Computed values

At the a learned potential, on slabs that it relaxed and DFT didn't level, TbKGeSeS3 (No. 19) shows a mean surface energy of the equilibrium shape, from slabs that a learned potential relaxed and DFT didn't of 0.35 J/m², a share of the equilibrium shape on its main form of face, from slabs that a learned potential relaxed and DFT didn't of 42 %, a flatness of the equilibrium shape, from slabs that a learned potential relaxed and DFT didn't of 1.96, an elongation of the equilibrium shape, from slabs that a learned potential relaxed and DFT didn't of 1.34 and a sphericity of the equilibrium shape, from slabs that a learned potential relaxed and DFT didn't of 0.82.
According to a learned potential, on slabs that it relaxed and DFT didn't, NbYSr2O6 (No. 14) has a mean surface energy of the equilibrium shape, from slabs that a learned potential relaxed and DFT didn't of 1.31 J/m², a share of the equilibrium shape on its main form of face, from slabs that a learned potential relaxed and DFT didn't of 23 %, a flatness of the equilibrium shape, from slabs that a learned potential relaxed and DFT didn't of 1.02, an elongation of the equilibrium shape, from slabs that a learned potential relaxed and DFT didn't of 1.01 and a sphericity of the equilibrium shape, from slabs that a learned potential relaxed and DFT didn't of 0.94.
According to a learned potential, on slabs that it relaxed and DFT didn't, Li9Sr2Cu19 (P-3m1) has a mean surface energy of the equilibrium shape, from slabs that a learned potential relaxed and DFT didn't of 0.61 J/m², a share of the equilibrium shape on its main form of face, from slabs that a learned potential relaxed and DFT didn't of 58 %, a flatness of the equilibrium shape, from slabs that a learned potential relaxed and DFT didn't of 2.67, an elongation of the equilibrium shape, from slabs that a learned potential relaxed and DFT didn't of 1 and a sphericity of the equilibrium shape, from slabs that a learned potential relaxed and DFT didn't of 0.77.
At the a learned potential, on slabs that it relaxed and DFT didn't level, VKTeO5 (No. 14) shows a mean surface energy of the equilibrium shape, from slabs that a learned potential relaxed and DFT didn't of 0.42 J/m², a share of the equilibrium shape on its main form of face, from slabs that a learned potential relaxed and DFT didn't of 27 %, a flatness of the equilibrium shape, from slabs that a learned potential relaxed and DFT didn't of 1.06, an elongation of the equilibrium shape, from slabs that a learned potential relaxed and DFT didn't of 1.29 and a sphericity of the equilibrium shape, from slabs that a learned potential relaxed and DFT didn't of 0.90.
At the a learned potential, on slabs that it relaxed and DFT didn't level, ZnK2B2O5 (No. 15) shows a mean surface energy of the equilibrium shape, from slabs that a learned potential relaxed and DFT didn't of 0.44 J/m², a share of the equilibrium shape on its main form of face, from slabs that a learned potential relaxed and DFT didn't of 62 %, a flatness of the equilibrium shape, from slabs that a learned potential relaxed and DFT didn't of 1.16, an elongation of the equilibrium shape, from slabs that a learned potential relaxed and DFT didn't of 2.07 and a sphericity of the equilibrium shape, from slabs that a learned potential relaxed and DFT didn't of 0.82.
At the a learned potential, on slabs that it relaxed and DFT didn't level, cubic spinel V2CoO4 shows a mean surface energy of the equilibrium shape, from slabs that a learned potential relaxed and DFT didn't of 1.77 J/m², a share of the equilibrium shape on its main form of face, from slabs that a learned potential relaxed and DFT didn't of 54 %, a flatness of the equilibrium shape, from slabs that a learned potential relaxed and DFT didn't of 1, an elongation of the equilibrium shape, from slabs that a learned potential relaxed and DFT didn't of 1 and a sphericity of the equilibrium shape, from slabs that a learned potential relaxed and DFT didn't of 0.96.
According to a learned potential, on slabs that it relaxed and DFT didn't, KBa2AlO4 (Pnma) has a mean surface energy of the equilibrium shape, from slabs that a learned potential relaxed and DFT didn't of 0.62 J/m², a share of the equilibrium shape on its main form of face, from slabs that a learned potential relaxed and DFT didn't of 96 %, a flatness of the equilibrium shape, from slabs that a learned potential relaxed and DFT didn't of 1.02, an elongation of the equilibrium shape, from slabs that a learned potential relaxed and DFT didn't of 1.09 and a sphericity of the equilibrium shape, from slabs that a learned potential relaxed and DFT didn't of 0.86.
According to a learned potential, on slabs that it relaxed and DFT didn't, Cu4LiSb (No. 216) (face: (1 0 0)) has a mean surface energy of the equilibrium shape, from slabs that a learned potential relaxed and DFT didn't of 1.32 J/m², a share of the equilibrium shape on its main form of face, from slabs that a learned potential relaxed and DFT didn't of 25 %, a flatness of the equilibrium shape, from slabs that a learned potential relaxed and DFT didn't of 1, an elongation of the equilibrium shape, from slabs that a learned potential relaxed and DFT didn't of 1, a sphericity of the equilibrium shape, from slabs that a learned potential relaxed and DFT didn't of 0.98 and a share of the equilibrium shape on {100}, from slabs that a learned potential relaxed and DFT didn't of 20 %.
At the a learned potential, on slabs that it relaxed and DFT didn't level, SnZnP2 (No. 115) shows a mean surface energy of the equilibrium shape, from slabs that a learned potential relaxed and DFT didn't of 0.99 J/m², a share of the equilibrium shape on its main form of face, from slabs that a learned potential relaxed and DFT didn't of 32 %, a flatness of the equilibrium shape, from slabs that a learned potential relaxed and DFT didn't of 1.15, an elongation of the equilibrium shape, from slabs that a learned potential relaxed and DFT didn't of 1 and a sphericity of the equilibrium shape, from slabs that a learned potential relaxed and DFT didn't of 0.96.
At the a learned potential, on slabs that it relaxed and DFT didn't level, AlSi6 (No. 164) shows a mean surface energy of the equilibrium shape, from slabs that a learned potential relaxed and DFT didn't of 1.17 J/m², a share of the equilibrium shape on its main form of face, from slabs that a learned potential relaxed and DFT didn't of 37 %, a flatness of the equilibrium shape, from slabs that a learned potential relaxed and DFT didn't of 1.5, an elongation of the equilibrium shape, from slabs that a learned potential relaxed and DFT didn't of 1 and a sphericity of the equilibrium shape, from slabs that a learned potential relaxed and DFT didn't of 0.90.
At the a learned potential, on slabs that it relaxed and DFT didn't level, AuCu2SbSe4 (No. 121) shows a mean surface energy of the equilibrium shape, from slabs that a learned potential relaxed and DFT didn't of 0.36 J/m², a share of the equilibrium shape on its main form of face, from slabs that a learned potential relaxed and DFT didn't of 78 %, a flatness of the equilibrium shape, from slabs that a learned potential relaxed and DFT didn't of 1, an elongation of the equilibrium shape, from slabs that a learned potential relaxed and DFT didn't of 1.02 and a sphericity of the equilibrium shape, from slabs that a learned potential relaxed and DFT didn't of 0.90.
According to a learned potential, on slabs that it relaxed and DFT didn't, Bi2AuZr3Y3 (No. 189) (face: (0 0 1)) has a mean surface energy of the equilibrium shape, from slabs that a learned potential relaxed and DFT didn't of 1.36 J/m², a share of the equilibrium shape on its main form of face, from slabs that a learned potential relaxed and DFT didn't of 42 %, a flatness of the equilibrium shape, from slabs that a learned potential relaxed and DFT didn't of 1, an elongation of the equilibrium shape, from slabs that a learned potential relaxed and DFT didn't of 1.15, a sphericity of the equilibrium shape, from slabs that a learned potential relaxed and DFT didn't of 0.96 and a share of the equilibrium shape on {001}, from slabs that a learned potential relaxed and DFT didn't of 2 %.
At the a learned potential, on slabs that it relaxed and DFT didn't level, Zr2Sc3KS6 (No. 166) shows a mean surface energy of the equilibrium shape, from slabs that a learned potential relaxed and DFT didn't of 0.78 J/m², a share of the equilibrium shape on its main form of face, from slabs that a learned potential relaxed and DFT didn't of 60 %, a flatness of the equilibrium shape, from slabs that a learned potential relaxed and DFT didn't of 1.28, an elongation of the equilibrium shape, from slabs that a learned potential relaxed and DFT didn't of 1 and a sphericity of the equilibrium shape, from slabs that a learned potential relaxed and DFT didn't of 0.84.
According to a learned potential, on slabs that it relaxed and DFT didn't, BiSn2Ga (No. 122) (face: (0 0 1)) has a mean surface energy of the equilibrium shape, from slabs that a learned potential relaxed and DFT didn't of 0.59 J/m², a share of the equilibrium shape on its main form of face, from slabs that a learned potential relaxed and DFT didn't of 56 %, a flatness of the equilibrium shape, from slabs that a learned potential relaxed and DFT didn't of 1, an elongation of the equilibrium shape, from slabs that a learned potential relaxed and DFT didn't of 1.01, a sphericity of the equilibrium shape, from slabs that a learned potential relaxed and DFT didn't of 0.95 and a share of the equilibrium shape on {001}, from slabs that a learned potential relaxed and DFT didn't of 9 %.
At the a learned potential, on slabs that it relaxed and DFT didn't level, TaTi3C4 (No. 221) shows a mean surface energy of the equilibrium shape, from slabs that a learned potential relaxed and DFT didn't of 2.13 J/m², a share of the equilibrium shape on its main form of face, from slabs that a learned potential relaxed and DFT didn't of 100 %, a flatness of the equilibrium shape, from slabs that a learned potential relaxed and DFT didn't of 1, an elongation of the equilibrium shape, from slabs that a learned potential relaxed and DFT didn't of 1 and a sphericity of the equilibrium shape, from slabs that a learned potential relaxed and DFT didn't of 0.81.
At the a learned potential, on slabs that it relaxed and DFT didn't level, NaCa2NTe (P4/mmm) (face: (0 0 1)) shows a mean surface energy of the equilibrium shape, from slabs that a learned potential relaxed and DFT didn't of 0.79 J/m², a share of the equilibrium shape on its main form of face, from slabs that a learned potential relaxed and DFT didn't of 51 %, a flatness of the equilibrium shape, from slabs that a learned potential relaxed and DFT didn't of 1, an elongation of the equilibrium shape, from slabs that a learned potential relaxed and DFT didn't of 1, a sphericity of the equilibrium shape, from slabs that a learned potential relaxed and DFT didn't of 0.91 and a share of the equilibrium shape on {001}, from slabs that a learned potential relaxed and DFT didn't of 3 %.